When an O vacancy with added 2 H near the interface of SiO2 on Si0.5Ge0.5(001) strained to Si (within Si₀.₅Ge₀.₅, 0.3 Å from interface no. 1) is calculated with HSE (remark: one site in one model; shallow levels aren't counted), the stable charge across the gap of Si0.5Ge0.5 is 0.00 e.